Simulation summary

With DFT (r2SCAN), we obtain for Hf$_4$FeCo in I422, tetragonal a largest sphere-integrated spin magnetisation of 1.07 μB.
Calculations on MnO(SeO4) in C2/c with r²SCAN+U yield a largest sphere-integrated spin magnetisation of 2.31 μB, a mean spin splitting ⟨ΔE$_s$⟩ of the filled bands (topmost 1 eV) of 0.045 eV, an avg. spin splitting (CBM to CBM + 1 eV) of 0.25 eV and a total energy of the lowest non-AM ordering minus that of the lowest AM ordering of 0.3 meV per magnetic atom.
Calculations on Cu$_5$NiCl$_{12}$ in C2/m, monoclinic with r²SCAN+U+rVV10 yield a largest sphere-integrated spin magnetisation of 1.66 μB.
Calculations on KPbMnCl5 in C2/c with r²SCAN+U+rVV10 yield a largest sphere-integrated spin magnetisation of 4.34 μB.
Calculations on CsTl$_2$MnBr$_5$ in I4/mcm, tetragonal with r²SCAN+U+rVV10 yield a largest sphere-integrated spin magnetisation of 4.40 μB.
With r²SCAN+U, we obtain for Mg5FeO6 in C2/m a largest sphere-integrated spin magnetisation of 3.46 μB.
With DFT (r2SCAN), we obtain for Sc$_4$CoPd$_3$ in P4/mmm, tetragonal a largest sphere-integrated spin magnetisation of 1.47 μB.
With r²SCAN+U, we obtain for CaLa$_2$MnO$_6$ in R-3, rhombohedral a largest sphere-integrated spin magnetisation of 2.61 μB.
With r²SCAN+U, we obtain for Sr$_2$Mn$_3$(HPO$_4$)$_2$(PO$_4$)$_2$ in P2$_1$/c, monoclinic a largest sphere-integrated spin magnetisation of 4.29 μB, a mean spin splitting ⟨ΔE$_s$⟩ of the filled bands (topmost 1 eV) of 0.007 eV, an avg. spin splitting (CBM to CBM + 1 eV) of 0.007 eV and a total energy of the lowest non-AM ordering minus that of the lowest AM ordering of 0.0 meV per magnetic atom.
Calculations on PbFe$_2$I$_8$ in C2/m, monoclinic with r²SCAN+U+rVV10 yield a largest sphere-integrated spin magnetisation of 3.80 μB.
Calculations on Ca$_2$Co$_2$As$_2$N in C2/m, monoclinic with DFT (r2SCAN) yield a largest sphere-integrated spin magnetisation of 1.37 μB.
Calculations on VRh$_6$Ga$_5$ in Cmmm, orthorhombic with DFT (r2SCAN) yield a largest sphere-integrated spin magnetisation of 1.85 μB.
Calculations on Na$_3$La$_2$CeTe$_6$ in C2/m, monoclinic with r²SCAN+rVV10 yield a largest sphere-integrated spin magnetisation of 1.04 μB.
Calculations on Ti$_3$NbS$_6$ in R-3, rhombohedral with DFT (r2SCAN) yield a largest sphere-integrated spin magnetisation of 0.73 μB.
Calculations on MgMn$_2$FeC in P4/mmm, tetragonal with DFT (r2SCAN) yield a largest sphere-integrated spin magnetisation of 3.00 μB.
Calculations on Fe$_3$ZnSb$_{12}$ in R-3, rhombohedral with DFT (r2SCAN) yield a largest sphere-integrated spin magnetisation of 1.68 μB.
With r²SCAN+U, we obtain for K$_3$NiOs$_2$O$_9$ in P-3m1, trigonal a largest sphere-integrated spin magnetisation of 1.76 μB.
With DFT (r2SCAN), we obtain for Mn$_2$Co$_2$Ir$_2$GaAl in P-4m2, tetragonal a largest sphere-integrated spin magnetisation of 3.61 μB.
Calculations on VCoRhCu in F-43m with DFT (r2SCAN) yield a largest sphere-integrated spin magnetisation of 1.45 μB.
Calculations on Ca$_2$ScMn$_6$Si$_6$ in I4/mmm, tetragonal with DFT (r2SCAN) yield a largest sphere-integrated spin magnetisation of 3.38 μB.
Calculations on HfCoRuSn in F-43m, cubic with DFT (r2SCAN) yield a largest sphere-integrated spin magnetisation of 1.42 μB.
Calculations on ZnMnWO$_6$ in P4$_2$nm, tetragonal with r²SCAN+U yield a largest sphere-integrated spin magnetisation of 2.59 μB and a total energy of the lowest non-AM ordering minus that of the lowest AM ordering of -13 meV per magnetic atom.
Calculations on Ba$_2$EuPuO$_6$ in P2$_1$/c, monoclinic with r²SCAN+U yield a largest sphere-integrated spin magnetisation of 5.94 μB and a total energy of the lowest non-AM ordering minus that of the lowest AM ordering of -4.0 meV per magnetic atom.
With r²SCAN+U, we obtain for CaCrP2O7 in P-1 a largest sphere-integrated spin magnetisation of 3.11 μB.
Calculations on Gd$_9$Bi$_5$O$_5$ in P4/n, tetragonal with DFT (r2SCAN) yield a largest sphere-integrated spin magnetisation of 6.91 μB, a mean spin splitting ⟨ΔE$_s$⟩ of the filled bands (topmost 1 eV) of 0.010 eV, an avg. spin splitting (CBM to CBM + 1 eV) of 0.005 eV and a total energy of the lowest non-AM ordering minus that of the lowest AM ordering of -0.1 meV per magnetic atom.
Calculations on V8Cr2Mn in C2/m with DFT (r2SCAN) yield a largest sphere-integrated spin magnetisation of 1.17 μB.
With DFT (r2SCAN), we obtain for CrRh$_6$Ga$_5$ in Cmmm, orthorhombic a largest sphere-integrated spin magnetisation of 3.17 μB.
Calculations on CrFeP$_2$ in Pmc2$_1$, orthorhombic with DFT (r2SCAN) yield a largest sphere-integrated spin magnetisation of 1.58 μB and a total energy of the lowest non-AM ordering minus that of the lowest AM ordering of -91 meV per magnetic atom.
With r²SCAN+U, we obtain for ZnNiAl$_4$O$_8$ in R3m, rhombohedral a largest sphere-integrated spin magnetisation of 1.68 μB.
With DFT (r2SCAN), we obtain for BaFeN$_3$ in C2/m, monoclinic a largest sphere-integrated spin magnetisation of 2.00 μB.
With r²SCAN+rVV10, we obtain for Rb3Ca2UTe6 in C2/m, #12 a largest sphere-integrated spin magnetisation of 1.70 μB.
With r²SCAN+rVV10, we obtain for CrZr3S8 in R-3m a largest sphere-integrated spin magnetisation of 2.61 μB.